First-principles data

At the DFT (r2SCAN) level, BiPdLa in P6_3mc, #186 shows a V/N of 26.4 Å³/atom.